DFT results

| Crystal | Space group | Case | Theory | Energy relative to the unstrained cell [meV/atom] | Mean in-plane stress, positive in tension [GPa] |
|---|---|---|---|---|---|
| orthorhombic Al7PAs6 | Imm2 | +1% biaxial strain parallel to (001), zero out-of-plane strain | GGA-PBE | 2.160 | 1.512 |
| trigonal ordered Ga0.375Al0.625As | P3m1 | +2.4% biaxial strain parallel to (11-20), zero out-of-plane strain | PET-MAD-S 1.6 (machine-learned potential) | 12.96 | 3.605 |